[r2SCAN+rVV10] orthorhombic BaCaPd in #51: abs. cross section per particle volume (small sphere in water, 400–700 nm) = 31 μm²/μm³, abs. cross section per particle volume (small sphere in water, 700–1350 nm) = 7.4 μm²/μm³
[r²SCAN] tetragonal TiPd4 in #87: abs. cross section per particle volume (small sphere in water, 400–700 nm) = 7.8 μm²/μm³, abs. cross section per particle volume (small sphere in water, 700–1350 nm) = 3.2 μm²/μm³
[r²SCAN] La2MgAl in Imm2: abs. cross section per particle volume (small sphere in water, 400–700 nm) = 17 μm²/μm³, abs. cross section per particle volume (small sphere in water, 700–1350 nm) = 4.3 μm²/μm³
[r²SCAN] hexagonal ScRh6Sb4 in #187: abs. cross section per particle volume (small sphere in water, 400–700 nm) = 13 μm²/μm³, abs. cross section per particle volume (small sphere in water, 700–1350 nm) = 4.8 μm²/μm³
[r²SCAN] orthorhombic NbW6Mo in #65: abs. cross section per particle volume (small sphere in water, 400–700 nm) = 11 μm²/μm³, abs. cross section per particle volume (small sphere in water, 700–1350 nm) = 4.4 μm²/μm³
[r²SCAN] orthorhombic SrNi2Ga3 in #63: abs. cross section per particle volume (small sphere in water, 400–700 nm) = 17 μm²/μm³, abs. cross section per particle volume (small sphere in water, 700–1350 nm) = 7.2 μm²/μm³
[r²SCAN] monoclinic La2Pt2Ag3 in #12: abs. cross section per particle volume (small sphere in water, 400–700 nm) = 18 μm²/μm³, abs. cross section per particle volume (small sphere in water, 700–1350 nm) = 7.0 μm²/μm³
[r²SCAN] cubic Dy3Ni6Al2 in #229: abs. cross section per particle volume (small sphere in water, 400–700 nm) = 18 μm²/μm³, abs. cross section per particle volume (small sphere in water, 700–1350 nm) = 4.6 μm²/μm³
[r²SCAN] trigonal Ti8Al4C3O in #164: abs. cross section per particle volume (small sphere in water, 400–700 nm) = 14 μm²/μm³, abs. cross section per particle volume (small sphere in water, 700–1350 nm) = 6.1 μm²/μm³
[r²SCAN] trigonal ordered Zr0.75Ti0.25As0.5P0.5 in #156: abs. cross section per particle volume (small sphere in water, 400–700 nm) = 14 μm²/μm³, abs. cross section per particle volume (small sphere in water, 700–1350 nm) = 5.8 μm²/μm³
[r2SCAN+rVV10] hexagonal hafnium trichloride in #193: abs. cross section per particle volume (small sphere in water, 400–700 nm) = 18 μm²/μm³, abs. cross section per particle volume (small sphere in water, 700–1350 nm) = 3.6 μm²/μm³
[r²SCAN] Y5Rh4Ga in P4/mmm: abs. cross section per particle volume (small sphere in water, 400–700 nm) = 21 μm²/μm³, abs. cross section per particle volume (small sphere in water, 700–1350 nm) = 6.3 μm²/μm³
[r²SCAN] orthorhombic Pd3Ga2Al8 in #65: abs. cross section per particle volume (small sphere in water, 400–700 nm) = 9.8 μm²/μm³, abs. cross section per particle volume (small sphere in water, 700–1350 nm) = 4.4 μm²/μm³
[r²SCAN] tetragonal La2Au4Ge3Bi in #115: abs. cross section per particle volume (small sphere in water, 400–700 nm) = 15 μm²/μm³, abs. cross section per particle volume (small sphere in water, 700–1350 nm) = 4.7 μm²/μm³
[r²SCAN] tetragonal Au2Zn2Bi in #139: abs. cross section per particle volume (small sphere in water, 400–700 nm) = 11 μm²/μm³, abs. cross section per particle volume (small sphere in water, 700–1350 nm) = 3.0 μm²/μm³
[r²SCAN] SrLaPd2P2 in P-3m1: abs. cross section per particle volume (small sphere in water, 400–700 nm) = 18 μm²/μm³, abs. cross section per particle volume (small sphere in water, 700–1350 nm) = 8.2 μm²/μm³